DFT results

At the AM05 level, a (001)-oriented surface of Ca-Pt compound Ca5Pt2 (space group C2/c, monoclinic) (11.2 Å thick layer) (remark: doubtful: it includes the strain energy of another functional's geometry) shows a surface energy of 0.91 J/m2.

At the DFT-PBEsol level, a (10-10)-oriented surface of Cu-Zn compound Cu7Zn2 (space group P-62m, hexagonal) (12.0 Å thick layer) shows a surface energy of 1.51 J/m2.

According to DFT-r2SCAN, the (010) surface of Ga2AlAsSe3 (space group Cm) (7.7 Å film) (remark: doubtful: the cells may differ in a second way, such as a distortion that only some of them made, so their differences needn't come from the stated change) has a surface energy of 0.43 J/m2.

At the DFT-r2SCAN level, the RbK2H2F (110) surface (space group I4/mmm, tetragonal) (8.4 Å thick layer) shows a surface energy of 0.17 J/m2.

At the DFT-PBEsol level, a (11-20)-oriented surface of CaMg5As4 (calcium magnesium arsenide) (space group P-3m1, trigonal) (8.6 Å thick layer) shows a surface energy of 0.85 J/m2.

At the DFT-HSE06 level, the (10-10) surface of PdAuIn2 (space group P-3m1) (7.3 Å film) (remark: doubtful: it includes the strain energy of another functional's geometry) shows a surface energy of 0.71 J/m2.

At the DFT-HSE06 level, the (100) surface of WAgCu (space group I4mm) (10.9 Å film) (remark: doubtful: it includes the strain energy of another functional's geometry) shows a surface energy of 1.82 J/m2.

At the DFT-HSE06 level, a (110)-oriented surface of V-Rh-Pt compound V3Rh2Pt (space group P4/mmm, tetragonal) (5.7 Å thick layer) (remark: doubtful: it includes the strain energy of another functional's geometry) shows a surface energy of 2.79 J/m2.